Crystal, Symmetry, Case, Method, Remark, Result
Au3In, Pmmn, (100) surface, r2SCAN, -, surface formation energy 0.79 J m-2
antiperovskite Ba3SnO, Pm-3m, -, r2SCAN+rVV10, -, K_0 43 GPa
GaHf₂, I4/mcm, -, r2SCAN, -, "ω_p,mid/ω_p,max (principal values) 0.65; integrated solar absorptance A_sol of an optically flat surface 46 %; visible light transmittance of a film 10 nm thick 35 %; Q_LSP (−ε′/ε″) at 633 nm 0.00; reflectance at 633 nm 44 %; polarization contrast in reflectance at 633 nm 0 points"
AlIrSr₂, R3m, -, rev-vdW-DF2, -, mean atomic volume 32.1 Å³ per atom
NbTmSr₂O₆(010), Imm2, -, r2SCAN, perhaps lowered by a distortion, surface formation energy 1.10 J m-2
OsBi₁₂O₂₀, I23, -, "r2SCAN, averaged at 300 K, over all directions", -, average hole effective mass 5.55 m0
Y2CoRu3Si4, P-4m2, -, r2SCAN, -, formation energy from the elements -0.90 eV per atom
kesterite-type SnZnCu₂S₄, -, "temperature: 300, bands: hse06, carriers: electrons, doping: 19", perturbation theory (r2SCAN), -, ion-clamped dielectric constant passed to AMSET 9.3